First-principles data

Calculations on the reaction O-Si(OEt)3* → O-SiH(OEt)2* + MeCH=O (β-hydride elimination; following O-H* + Si(OEt)4 → O-Si(OEt)3* + EtOH; the grafted Si is bonded to one O of the surface) on α-cristobalite SiO2(101) with 4.9 single silanols per nm² (1.63 nm² cell) with transition-state theory on rev-vdW-DF2//r2SCAN+rVV10 (remark: not checked against measurements) yield a log10[k(100 °C)/s⁻¹] of -26.6, a log10[k(200 °C)/s⁻¹] of -18.2, a log10[k(300 °C)/s⁻¹] of -12.7 and a log10[k(400 °C)/s⁻¹] of -8.9.
With rev-vdW-DF2, we obtain for the elementary step Rh(CH₂CHCH)* + * → Rh* + CH₂CHCH* on Rh(100) (remark: this method missed its lab check) a forward barrier E_a,fwd, referenced to the adsorbed reactant of 0.26 eV.